At the r2SCAN level, a neutral Ca vacancy (next to 1 Ca, 3 La and 12 Ni) in Ca3LaNi8 (R3m) (36-atom cell) shows a DOS near E_F (about ±0.4 eV) of 0.791 states/eV per atom.
At the r2SCAN level, a neutral V-on-Ti antisite in TiV2N (P4/nmm) (32-atom cell) shows a DOS near E_F (about ±0.4 eV) of 0.761 states/eV per atom.
According to PBEsol, Sc8MnFeAl6 (I4/mmm) has a DOS near E_F (about ±0.4 eV) of 0.619 states/eV per atom, a spin polarization around the Fermi energy of -17.68 %, a largest local magnetic moment (spin contribution) of 0.705 μB and a formation energy referenced to the P4/mmm phases of Sc4FeAl3 and Sc4MnAl3 of 2.020 meV/atom.
At the LDA level, substitutional carbon on the nitrogen site in Ca8PN4 (F-43m) (25% C doping) (remark: doubtful: the average over energy may be far from the value at the Fermi level itself, and can even change the other way) shows a DOS near E_F (about ±0.4 eV) of 0.566 states/eV per atom.
According to r2SCAN, a neutral missing magnesium atom in ordered Mg0.5Zn0.5Ga3 (P4/mmm) (32-atom simulation cell) has a DOS near E_F (about ±0.4 eV) of 0.353 states/eV per atom.
According to r2SCAN+SOC, Hf8Zn11GaAl12 (Fmmm) (remark: doubtful: the average over energy may be far from the value at the Fermi level itself, and can even change the other way) has a DOS near E_F (about ±0.4 eV) of 0.264 states/eV per atom.
According to r2SCAN, a neutral missing niobium atom (site 3 of 3) in Nb3CN2 (P-6m2) (48-atom simulation cell) has a DOS near E_F (about ±0.4 eV) of 0.344 states/eV per atom.
According to rVV10, substitutional bismuth on the platinum site (next to 6 Te) in VPt3Se6Te2 (P-3m1) (1/9 substitution) has a DOS near E_F (about ±0.4 eV) of 0.451 states/eV per atom, a spin polarization around the Fermi energy of 48.26 %, a M_tot per cell of 3.889 μB and a largest local magnetic moment (spin contribution) of 1.541 μB.
At the PBEsol level, a neutral missing nitrogen atom (5-fold site) in Ca5TaN4F2 (Amm2) (36-atom simulation cell) (remark: doubtful: a missing or small moment may come from starting with too little spin, or none) shows a DOS near E_F (about ±0.4 eV) of 0.231 states/eV per atom.
At the r2SCAN level, substitutional iron on the chromium site in TiCr2Pt9 (P4/mmm) (1/8 substitution) shows a DOS near E_F (about ±0.4 eV) of 0.830 states/eV per atom, a spin polarization around the Fermi energy of 40.27 %, a M_tot per cell of 26.5 μB and a largest local magnetic moment (spin contribution) of 3.629 μB.
According to HSEsol, Pd3Ni5Ge4 (Pm) has a DOS near E_F (about ±0.4 eV) of 0.326 states/eV per atom.
At the r2SCAN+rVV10+SOC level, CaPd4Ga2Al (R-3m) (remark: doubtful) shows a DOS near E_F (about ±0.4 eV) of 0.328 states/eV per atom.